First-principles data

| Crystal | Space group | Method | 589 nm refractive index along an indicatrix axis inclined at 21° to a | Refractive index (589 nm, 22° from c) | b-axis refractive index at 589 nm |
|---|---|---|---|---|---|
| Cd$_3$PI$_2$Br | Pm, No. 6 | r2SCAN+rVV10 shifted to the HSE06 gap | 2.39 | 2.44 | 2.44 |